First-principles data

Ti3Mo3Co7 [R3m] by LDA (remark: doubtful: it includes the strain energy of another functional's geometry) -> formation enthalpy -0.3 eV atom⁻¹
BiSbS3 [P2_1/m], atomically thin sheet, 1 layer by LDA -> CBM depth below vacuum 5.3 eV
ordered K1.5Na0.5Ga3 [I4mm] by PET-MAD-S 1.6 (machine-learned potential) -> formation enthalpy -0.2 eV atom⁻¹
cubic TiS2 [Fd-3m], (001)-oriented surface, 7.4 Å film by PBE -> ⟨d_NN⟩ 2.349 Å, geometric slab thickness excluding atomic radii 5.324 Å, shortest interatomic contact 2.310 Å
Pt8Ge3Si5 [Pm], Ga substituting for Ge (next to 2 Ge and 6 Pt), 1 in 6 by r2SCAN -> a 5.669 Å, b-axis lattice constant 7.247 Å, c-axis length 6.058 Å, average of the 8 shortest interatomic distances from the doping site 2.688 Å, per-atom volume change ΔV/V_0 -0.384 %
AgInS2 [R-3m], (11-20) surface, 5.7 Å film by LDA -> IP 4.9 eV
Fe2P-type Pt2Ge [P-62m] by PBEsol -> volume 15 Å^3/atom
SrNi2Ge2 [I4/mmm], (100)-oriented surface, 4.1 Å film by PBEsol -> computed energy gap 0.0 eV; vs measured: bulk SrNi2Ge2 (ThCr2Si2 type, I4/mmm): band gap 0 eV (a metal, no gap)
Ti2SeS2Te [P3m1] by PBE+D3(BJ) -> density of electronic states g(E) within roughly 0.4 eV on either side of the Fermi level 0.591 states/eV per atom, energy relative to the composition-weighted average of Ti2Se3Te and Ti2S3Te in their P3m1 forms -11.12 meV/atom
CaAsTe3 [R-3], atomically thin sheet, 3 layers by PBE+D3(BJ) -> energy of cleavage 0.3 J/m^2
SnGe3 [P-3m1] by LDA (remark: doubtful: it includes the strain energy of another functional's geometry) -> formation enthalpy 0.1 eV atom⁻¹
Mo3B2 [P4/mbm], (100)-oriented surface, 6.0 Å film by r2SCAN -> E_vac − E_F 4.6 eV
CdO, thin (110)-oriented layer, about 14 Å thick, with Cu for the outermost Cd by LDA -> computed energy gap 0.0 eV
BaCuRuAs2 [I-4m2], lanthanum atom occupying a barium lattice site, 1 in 5 by PBE -> energy of substitution -0.1 eV
Ta3HfMn2Sb2 [Pm] by PBE -> net spin moment 0.4 μB/atom
ZrVSi2 [Pmn2_1], (100)-oriented surface, 5.5 Å film by PET-OMat-S (machine-learned potential) -> specific surface energy 1.7 J/m^2
Ge3Si3N8 [R3], neutral Ge vacancy, 28-atom cell by PBE+D3 -> net spin magnetization integrated over the cell 4 μ_B, largest single-site spin moment (m_max) 0.646 μ_B
α-PbF2 [Pnma], (010) surface, 7.7 Å film by PBE -> specific surface energy 0.2 J/m^2
CuIrO3 [R-3c] by SevenNet-0 (machine-learned potential) -> C44 48.50 GPa, maximum zone-centre phonon frequency ω_max of the modelled cell 534.1 cm-1
RuNiCu [I4mm] by PBEsol (remark: doubtful: it includes the strain energy of another functional's geometry) -> formation enthalpy 0.2 eV atom⁻¹
WMoS3Te [P3m1], neutral S-on-Mo antisite (site 1 of 2), 36-atom cell by PBE+D3(BJ) -> mean radial shift ⟨Δr⟩ of the defect's first neighbours (negative if inward) 0.076 Å, largest atomic shift in the host crystal 0.224 Å
WS2, sheet by RPBE -> CBM depth below vacuum 3.8 eV
melonite (NiTe2), (10-10)-oriented surface, 13.3 Å film by PBEsol -> specific surface energy 0.6 J/m^2
K2LiP [Cmcm] by PBE -> volume 29 Å^3/atom